Calculated properties

NiFe2Te2 (space group Ibam)
functional: r2SCAN+rVV10
ηQ(Ni): 0.17

O5 Si1 Sr1 Ti1 (space group C2/c), Al-for-Ti substitution, at the chemical potential limit most favorable to the defect
functional: r2SCAN with HSE06 band edges
midgap formation energy: 0.65 eV

Ca1 In4 Rh1 (space group Pmma), holes
functional: r2SCAN with spin–orbit coupling
remark: The undoped crystal's own electrons and holes change the coefficient by 10 μV/K or more up to 10²⁰ per cm³ at 300 K, up to 10²¹ at 600 K and up to 10²¹ at 900 K, and the second set's often at heavier doping and lower temperature too. Those values hang on the overlap, and on giving electrons and holes the same relaxation time. HSE06 gives these bands no gap
Seebeck coefficient S at T = 600 K and doping concentration 1e+18 cm⁻³: 3 μV/K
Seebeck coefficient S at T = 600 K and doping concentration 1e+19 cm⁻³: 3 μV/K
Seebeck coefficient S at T = 600 K and doping concentration 1e+20 cm⁻³: 3 μV/K
Seebeck coefficient S at T = 600 K and doping concentration 1e+21 cm⁻³: 2 μV/K

C30H34Co2N4O8 (space group P-1)
functional: r2SCAN+rVV10 shifted to the HSE06 gap
direct absorption edge (α = 10 μm⁻¹): 4.78 eV

Fe1 In2 Pt9 (space group P4/mmm)
functional: r2SCAN with spin–orbit coupling
orbital moment of Fe for c-axis magnetisation: 0.063 μB
Fe orbital magnetic moment (spin quantization axis along [110]): 0.061 μB

Ir1 La6 S5 (space group C2/m)
functional: r2SCAN+rVV10
EFG Vzz (Ir): 3.23 ×10²¹ V/m²
ηQ(Ir): 0.94
unsigned quadrupole coupling constant (QCC) of Ir: 63.8 MHz
highest-frequency Ir NQR line: 36.3 MHz

Sc2PtZn16 (space group R3m)
functional: r²SCAN
EFG Vzz (Pt): -4.18 ×10²¹ V/m²
ηQ(Pt): 0.00

Sn2Sb2Te5 (space group P-3m1), holes
functional: r2SCAN with spin–orbit coupling
remark: The undoped crystal's own electrons and holes change the coefficient by 10 μV/K or more up to 10¹⁸ per cm³ at 300 K, up to 10¹⁹ at 600 K and up to 10²⁰ at 900 K, and the second set's often at heavier doping and lower temperature too. Those values hang on the gap, and on giving electrons and holes the same relaxation time. r2SCAN usually makes a gap too narrow. HSE06 gives these bands a gap of 0.15 eV
peak thermoelectric power factor per relaxation time at 600 K: 60 ×10¹⁰ W/(m K² s)
peak thermoelectric power factor per relaxation time at 900 K: 82 ×10¹⁰ W/(m K² s)

Pt3 V1 (space group Pmmn)
functional: r2SCAN with spin–orbit coupling
magnetocrystalline anisotropy constant: 3.92 MJ/m³
MCA energy: 1.4 meV per magnetic atom

Ca3 Hg2 In1 (space group P4/mmm)
functional: r²SCAN
EFG Vzz (Hg): 5.57 ×10²¹ V/m²
ηQ(Hg): 0.00
unsigned quadrupole coupling constant (QCC) of Hg: 52.1 MHz
highest-frequency Hg NQR line: 26.0 MHz

In1 Ni14 Ta1 (space group P4/mmm)
functional: r2SCAN with spin–orbit coupling
orbital moment of Ta for c-axis magnetisation: -0.003 μB
orbital moment of In for c-axis magnetisation: 0.003 μB
m_orb(Ta) for M ∥ a: -0.003 μB
m_orb(In) for M ∥ a: 0.003 μB

scheelite-type LuVO4 (space group I4_1/a), vanadium vacancy
functional: r2SCAN with HSE06 band edges
(2+/+) thermodynamic transition level above the valence band edge: 1.37 eV

Co1 Cr2 V3 (space group P4/mmm)
functional: r2SCAN with spin–orbit coupling
orbital moment of Cr for c-axis magnetisation: -0.007 μB

ilmenite-type TiSnO3 (space group R-3), Sb-for-Sn substitution, at the chemical potential limit most favorable to the defect
functional: r2SCAN+rVV10 with HSE06 band edges
remark: further charges may be stable
ΔEf(q = +1) with the Fermi energy at the VBM: 0.12 eV

Ge1 K4 O4 (space group P-1), holes
functional: r2SCAN with spin–orbit coupling
remark: The holes are so heavy that they may hop rather than move in bands, which the calculation assumes
peak thermoelectric power factor per relaxation time at room temperature: 5.4 ×10¹⁰ W/(m K² s)
peak thermoelectric power factor per relaxation time at 600 K: 5.4 ×10¹⁰ W/(m K² s)
peak thermoelectric power factor per relaxation time at 900 K: 4.6 ×10¹⁰ W/(m K² s)

half-Heusler TiNiSb
functional: r²SCAN
Néel temperature: 65 K
T_MFA: 82 K
Weiss temperature: -20 K
largest spin-wave velocity: 48 km/s

Mg1 Pt2 Si1 (space group Cmcm)
functional: r²SCAN
EFG Vzz (Pt): 18.5 ×10²¹ V/m²
ηQ(Pt): 0.50

Al2 O6 W1 (space group P4_2/mnm)
functional: r2SCAN with spin–orbit coupling
σa/τ (undoped, 900 K): 1.8e-05 ×10¹⁸ per Ω m s
relaxation-time-normalized electrical conductivity of the undoped crystal parallel to the c axis at 900 K: 3.3e-05 ×10¹⁸ per Ω m s

NaTlIrF6 (space group P-31c)
functional: r²SCAN
average QTAIM atomic volume of Na: 8.4 Å^3
average QTAIM atomic volume of Tl: 32.2 Å^3
average QTAIM atomic volume of Ir: 12.4 Å^3
average QTAIM atomic volume of F: 16.6 Å^3

B2 Gd1 O6 Sc1 (space group R-3)
functional: r2SCAN with spin–orbit coupling
magnetocrystalline anisotropy constant: -0.066 MJ/m³
MCA energy: -0.046 meV per magnetic atom

Cr2 S4 Ti1 (space group C2/m)
functional: r2SCAN with spin–orbit coupling
chromium orbital moment m_orb for the [0.01 0 1] spin direction: -0.015 μB
titanium orbital moment m_orb for the [0.01 0 1] spin direction: -0.011 μB
μ_orb of Cr (spins ∥ b): -0.015 μB

Zn5Te4Se (space group P3m1)
functional: r2SCAN+rVV10
r.m.s. amplitude of thermal vibration of Zn along the c-axis at T = 298 K: 0.121 Å
u_rms of Zn perpendicular to c at 298 K: 0.125 Å
r.m.s. amplitude of thermal vibration of Te along the c-axis at T = 298 K: 0.103 Å
u_rms of Te perpendicular to c at 298 K: 0.110 Å
r.m.s. amplitude of thermal vibration of Se along the c-axis at T = 298 K: 0.100 Å
u_rms of Se perpendicular to c at 298 K: 0.104 Å

CsTaB2O6 (space group Pmn21), interstitial B, in the growth that favours it most
functional: r2SCAN with HSE06 band edges
remark: further charges may be stable
ΔEf(q = +3) with the Fermi energy at the VBM: -8.44 eV
ΔEf(q = +2) with the Fermi energy at the VBM: -4.93 eV
ΔEf(q = +1) with the Fermi energy at the VBM: -1.23 eV

Au1 Hf1 Rh1 Zn1 (space group I-4m2), 197Au Mössbauer parameters
functional: r²SCAN
electric quadrupole splitting at the gold nucleus: -0.17 mm/s
EFG Vzz (Au): -1.64 ×10²¹ V/m²
ηQ(Au): 0.00